TiTc(110)/magnesium oxide (100) junction | r2SCAN+rVV10 | closest atomic contact across the interface 2.20 Å | interfacial dipole 2.12 eV